Within GGA-PBEsol, the Ti_Mn defect in manganese iron germanide (Mn2FeGe) (P4/mmm) (1 of 16 replaced) is found to have a substitution energy of -0.63 eV.
Within r²SCAN, chromium manganese oxide (Cr3Mn3O8) (C2/m) (remark: not the ground state) is found to have a largest atomic spin magnetic moment of 4.145 μ_B.
The (100) surface of copper bismuth oxide (CuBiO3) (Pnma) (9.9 Å thick film) was studied in GGA-PBEsol, where its surface energy σ equals 0.39 J m-2.
rubidium potassium osmium oxide (RbK2OsO4) (I-4m2) was studied in r²SCAN, where its lattice parameter a equals 6.364 Å, its lattice parameter c equals 7.305 Å, its volumetric mass density equals 4.690 g/cm3, its mean NN distance equals 2.212 Å and its separation of the closest pair of atoms equals 1.835 Å.
Within r²SCAN, the Pd_Ir defect in intermetallic TiFeIrIn (F-43m) (1 of 8 replaced) is found to have a density of states N(E) averaged over approximately E_F ± 0.4 eV of 0.715 states/eV per atom, a degree of spin polarisation around E_F of -22.95 %, a net magnetic moment of the simulation cell (spin only) of 14.13 μ_B and a largest atomic spin magnetic moment of 2.547 μ_B.
Within MACE-MPA-0 (machine-learned potential), barium calcium ruthenium oxide (Ba2CaRuO6) (Fm-3m) (remark: not the ground state; without LO-TO splitting) is found to have a highest Γ-point phonon frequency of 711 cm-1.
the intermetallic Hf2NiCu3Al2 (11-20) surface (P3m1) (6.2 Å thick film) was studied in GGA-PBEsol, where its E_vac − E_F equals 4.63 eV.
Within r²SCAN, the D019 Ni3Sn (0001) surface (8.4 Å thick film) (remark: doubtful: the average over energy may be far from the value at the Fermi level itself, and can even change the other way) is found to have a density of states N(E) averaged over approximately E_F ± 0.2 eV of 1.139 states/eV per atom.
Within r2SCAN+rVV10, the intermetallic Ag3Al (11-20) surface (R-3m) (7.2 Å thick film) (remark: doubtful: it includes the strain energy of another functional's geometry) is found to have a surface energy σ of 1.25 J m-2.
The Al_C^0 defect (next to 6 Ti) in hafnium titanium aluminum carbide (HfTi4Al2C3) (R-3m) (supercell size: 40 atoms) was studied in r2SCAN+SOC, where its density of states N(E) averaged over approximately E_F ± 0.4 eV equals 0.360 states/eV per atom.
The S_O defect in lithium copper oxide (Li2CuO2) (C2/m) (1 of 12 replaced) was studied in PBEsol+DMFT, where its maximum dynamically screened moment of a d shell in the paramagnetic state equals 0.825 μ_B and its maximum short-time (τ = 0) d-shell moment equals 0.945 μ_B.
the intermetallic WIr8 (001) surface (I4/mmm) (3.8 Å thick film) was studied in HISS, where its E_vac − E_F equals 5.76 eV.
The Fe_V defect in zircon ScVO4 (25% Fe doping) was studied in TASK, where its net magnetic moment of the simulation cell (spin only) equals 3 μ_B and its largest atomic spin magnetic moment equals 2.509 μ_B.
Within r²SCAN, the intermetallic Ga8Al3 (100) surface (C2/m) (4.3 Å thick film) (remark: doubtful) is found to have an E_vac − E_F of 4.54 eV.
A two-dimensional (2D) nanosheet of Ge3As2P (C2/m) (1L) was studied in MACE-MPA-0+D3(BJ) (machine-learned potential), where its cleaving energy equals 0.56 J m-2.
intermetallic CoNi4 (I4/m) was studied in EAM (force field), where its mean atomic volume equals 10.9 Å3/atom.
Ti4CO5 (C2/m) was studied in HSE06 (remark: doubtful: it includes the strain energy of another functional's geometry), where its heat of formation equals -2.65 eV atom⁻¹.
Within PET-MAD-S 1.6 (machine-learned potential), intermetallic TiRhZn (P-3m1) is found to have a heat of formation of -0.64 eV atom⁻¹.
Within HSE06, Zn2HfSiO6 (R3) is found to have a volumetric mass density of 7.255 g/cm3, a mean NN distance of 1.861 Å, a lattice parameter a of 5.054 Å, a lattice parameter c of 13.45 Å, a mean interatomic distance between hafnium and its 6 nearest neighbouring atoms of 2.071 Å and a mean interatomic distance between silicon and its 6 nearest neighbouring atoms of 1.802 Å.
The Sc_Ga defect in gallium telluride (Ga2Te5) (I4/m) (1 of 8 replaced) was studied in GGA-PBEsol, where its substitution energy equals -1.44 eV.
Within BLYP, the (010) surface of Sr2Sc2O5 (C2/m) (6.2 Å film) (remark: doubtful: it includes the strain energy of another functional's geometry) is found to have a surface energy σ of 0.92 J m-2.
CuCo3Al2 (P4/mmm) was studied in HSE12s (remark: doubtful: the cell isn't fully relaxed), where its theoretical band gap equals 0.00 eV.
The (001) surface of GeO2 (C2/m) (6.0 Å film) was studied in SOGGA, where its electron affinity χ equals 5.32 eV.
A neutral O vacancy (site 5 of 5) in Ba2OsHO6 (Cm) (30-atom cell) was studied in mTASK (remark: not the ground state), where its net magnetic moment of the simulation cell (spin only) equals 5 μ_B and its largest atomic spin magnetic moment equals 1.329 μ_B.
Within HSE06+D3(BJ), the Bi_Te defect (site 1 of 3) in monoclinic As2Te3 (5.56% Bi doping) is found to have a theoretical electronic gap between occupied and empty levels of 0.000 eV.
the intermetallic Fe4CoAl (101) surface (P4/mmm) (10.7 Å thick film) was studied in r²SCAN, where its total magnetic moment per atom equals 2.08 μ_B/atom.
Within N12, Y3Sc3SiSe3S2 (P1) is found to have a density of states N(E) averaged over approximately E_F ± 0.4 eV of 0.447 states/eV per atom.
the intermetallic Ag7In3 (100) surface (C2/m) (14.6 Å thick film) was studied in HSE06, where its E_vac − E_F equals 4.14 eV.
hafnium zirconium titanium nitride (HfZr2Ti2N5) (I4mm) was studied in GGA-PBEsol, where its heat of formation equals -1.86 eV atom⁻¹.
Within HSE06, the In_Zn defect (14-fold site) in iridium zinc silicide (Ir4Zn3Si) (I4/mmm) (1 of 12 replaced) is found to have a density of states N(E) averaged over approximately E_F ± 0.4 eV of 0.191 states/eV per atom.
The V_Pd^0 defect in palladium thallium selenide (Pd3Tl2Se2) (R-3m) (supercell size: 28 atoms) was studied in r²SCAN, where its density of states N(E) averaged over approximately E_F ± 0.4 eV equals 0.488 states/eV per atom.
The Al_Si defect in La2Fe2GeSi (P4mm) (1 of 4 replaced) was studied in r2SCAN+SOC, where its density of states N(E) averaged over approximately E_F ± 0.4 eV equals 0.852 states/eV per atom.